[rev-vdW-DF2//r2SCAN+rVV10] Ge(001)-(2×1), bare except at the reaction site, reaction Br* + H* → HBr(g) (recombinative desorption) at the two atoms of one dimer (Ge-Br and Ge-H), 2.56 nm² cell (remark: r2SCAN+rVV10 missed its lab check on barriers; no saddle was found): ΔE‡ = 1.74 eV
[r2SCAN+rVV10] amorphous HfO2 with 6.7 OH per nm², reaction OH* + AcOH → OAc* + H2O (AcOH = acetic acid), 1.19 nm² cell (remark: this method missed its lab check on barriers; one patch of a glass that a learned potential made): ΔE‡ (from the adsorbed state) = 0.17 eV, TS energy relative to separated reactants = -1.16 eV
[r2SCAN+rVV10] a-Si3N4 with an areal density of 4.3 per nm² for NH2 and 4.3 per nm² for NH, reaction OctSH → C8H17S* + H* (by S-H scission, opening one of the surface's Si-N bonds; OctSH = 1-octanethiol), 2.33 nm² cell (remark: this method missed its lab check on barriers; its edge-sharing tetrahedra may be unusually reactive; one patch of a glass that a learned potential made; the slab has a lower form): ΔE‡ (from the adsorbed state) = 0.99 eV, TS energy relative to separated reactants = -0.05 eV
[r2SCAN+rVV10] amorphous SiO2 film surface with an areal OH density of 4.1/nm², reaction O-H* + acetone → O-(acetone·H)*, 1.45 nm² cell (remark: this method missed its lab check on barriers; one patch of a glass that a learned potential made; the slab has a lower form): ΔE‡ (from the adsorbed state) = 1.37 eV, TS energy relative to separated reactants = 0.20 eV
[r2SCAN+rVV10] clean Si(001)-(2×1) with rebonded SB steps, reaction SbH3(g) → SbH2* + H* (dissociative adsorption) at two neighbouring rebonded atoms at a step's foot (bare Si and bare Si), 4.73 nm² cell (remark: this method missed its lab check on barriers; no saddle was found; the steps were kept buckled, though a level form with spins is lower in some methods): activation energy relative to the initial point of the path = 0.00 eV
[r2SCAN+rVV10] clean (110) facet of Mo, reaction [C5H7O2]* + Mo(C6H6)2 → [C5H7O2]Mo(C6H6)* + C6H6 at a full inhibitor layer of acetylacetone (enol) (bound by Hacac → C5H7O2* + ½ H2; 3.3 per nm²), less one molecule per cell,, 1.54 nm² cell (remark: not checked against measurements; from a constrained structure, not a true saddle; the constraint may raise the top): ΔE‡ (from the adsorbed state) = 2.70 eV
[rev-vdW-DF2//r2SCAN+rVV10] otherwise H-covered Si(001)-2×1, reaction SiH2Cl2(g) → SiH2Cl* + Cl* (dissociative adsorption; SiH2Cl goes to the C atom and Cl to the Si atom) at the two atoms of one dimer (bare Si and bare C), 2.36 nm² cell (remark: r2SCAN+rVV10 missed its lab check on barriers): transition-state energy relative to the adsorbed state = 0.09 eV, transition state energy with respect to the isolated reactants = -0.32 eV, backward reaction barrier = 1.85 eV, ΔE‡_overall, largest rise from any state to a subsequent one = 0.09 eV
[rev-vdW-DF2//r2SCAN+rVV10] W(110) at a terrace loading of 3.5 F/nm², etch step *WF3 + *F → WF4(g) (the W is an adatom, and takes F from the terrace), 1.13 nm² cell (remark: not checked against measurements): kinetic barrier = 0.94 eV, reverse activation energy from the adsorbed products = 0.73 eV
[RPBE//r2SCAN+rVV10] Ir(111) at a terrace loading of 1.0 O/nm², etch step *IrO2 + *O → IrO3(g) (the Ir is an adatom, and takes O from the terrace), 1.02 nm² cell (remark: not checked against measurements; a higher saddle may lie on the way): kinetic barrier = 1.04 eV, reverse activation energy from the adsorbed products = 0.13 eV
[RPBE//r2SCAN+rVV10] otherwise clean silicon (001) surface with 2×1 periodicity and a single germanium atom immediately below the reaction site, reaction PH2* → PH* + H* (decomposition of an adsorbed fragment; the group's H moves to a surface Si atom that is two bonds from its site, and its P atom bonds to a surface Si atom that is bonded to its site) at the two atoms of one dimer (Si-PH2 and Si-H), 2.36 nm² cell (remark: r2SCAN+rVV10 missed its lab check on barriers; a bare dimer is flat rather than buckled in some state): ΔE‡ = 0.97 eV, backward reaction barrier = 0.75 eV
[RPBE//r2SCAN+rVV10] hydroxylated rutile-phase SnO2(110) bearing 4.7 terminal and 4.7 bridging OH groups per nm², reaction O-H* + InEt3 → O-InEt2* + C2H6 (first ligand exchange), 1.29 nm² cell (remark: r2SCAN+rVV10 missed its lab check on barriers; a lower path may exist; other bonds change too; sensitive to the slab's thickness): transition-state energy relative to the adsorbed state = 0.21 eV, transition state energy with respect to the isolated reactants = 0.92 eV, reverse activation energy from the adsorbed products = 1.80 eV, overall energy barrier including desorption (largest rise from any state to a later one) = 0.92 eV
[RPBE//r2SCAN+rVV10] NH2/H-terminated AlN(10-10), with one NH2 per surface Al and one H per surface N, reaction N-H* + N-AlEt2* → (N)2AlEt* + C2H6 (later ligand exchange; following N-H* + AlEt3 → N-AlEt2* + C2H6; the grafted Al is bonded to one N and one NH2 of the surface), 0.93 nm² cell (remark: r2SCAN+rVV10 missed its lab check on barriers; a higher saddle may lie on the way; a lower path may exist): ΔE‡ = 1.33 eV, reverse activation energy from the adsorbed products = 1.27 eV
[r2SCAN+rVV10] amorphous MgSiO3, reaction Mg-O + HF → Mg-F + H-O of one molecule with one Mg-O bond, at one 3.05 Å bond picked as typical, with the attacked Mg bonded to 5 O, and the leaving O to 2 Si at angles of 77° and 149° to the bond (remark: barely checked against measurements; a learned potential made the glass; other bonds change too; probably about 0.2 eV too low, to judge by coupled cluster on molecules; the search is unsure in glasses with a metal; the attacked bond doesn't fully break): transition-state energy above the molecule's lowest state beside the bond = 1.06 eV
[rev-vdW-DF2//r2SCAN+rVV10] H-covered Si0.75Ge0.25(001)-(2×1) under −1.0% epitaxial strain, commensurate with Si, reaction Ge2H6(g) + H* → GeH3* + GeH4(g) (exchange with a surface group; the molecule's Ge atom gives one of its own H atoms to the leaving group, and takes the surface's) at a surface Si atom, 2.36 nm² cell (remark: not checked against measurements; one random arrangement of the alloy; the saddle covers only part of the step): transition-state energy relative to the adsorbed state = 1.47 eV, transition state energy with respect to the isolated reactants = 1.13 eV, reverse activation energy from the adsorbed products = 1.44 eV, overall energy barrier including desorption (largest rise from any state to a later one) = 1.47 eV
[rev-vdW-DF2//r2SCAN+rVV10] amorphous Ta2O5 film surface with an areal OH density of 4.7/nm², reaction C3H9Si* + H2 → C3H10Si + H* at a full inhibitor layer of (dimethylamino)trimethylsilane (bound by SiMe3(NMe2) + H* → SiC3H9* + C2H7N; 3.9 per nm²), 1.27 nm² cell (remark: r2SCAN+rVV10 missed its lab check on layers' densities and losses; one patch of a glass that a learned potential made; the slab has a lower form): ΔE‡ (from the adsorbed state) = 2.31 eV, TS energy relative to separated reactants = 2.24 eV, ΔE, separated reactants → adsorbed products = 0.85 eV, E(separated products) − E(separated reactants) = 1.26 eV, ΔE_rxn (separated reactants → separated products, surface annealed) = 1.09 eV, desorption energy E_des of the gas-phase product = 0.41 eV
[r2SCAN+rVV10] a-Al2SiO5, reaction Si-O + HF → Si-F + H-O of one molecule with one Si-O bond, at the bond with the lowest transition state found (remark: barely checked against measurements; a learned potential made the glass; probably about 0.2 eV too low, to judge by coupled cluster on molecules; the search is unsure in glasses with a metal; the molecule may have easier ways to react; the attacked bond doesn't fully break): transition-state energy above the molecule's lowest state beside the bond = 0.10 eV